DFT results

Calculations on $\mathrm{P_{O}}$ (site 2 of 4) in CaAl$_2$O$_4$ (monocalcium aluminate) (P2$_1$/m, monoclinic) (with 12.5% phosphorus) with GAM (remark: doubtful) yield a net spin magnetization integrated over the cell of 0.143 μB and a highest spin moment of any atom of 0.050 μB. With optPBE-vdW, we obtain for neutral $\mathrm{V_{O}}$ (site 1 of 3) in FeNa$_4$O$_3$ (Cc, monoclinic) (32-atom host supercell) (remark: doubtful: the moment doesn't fit the electron count, so bands are partly filled on this k-mesh) a net spin magnetization integrated over the cell of 14.5 μB and a highest spin moment of any atom of 3.311 μB.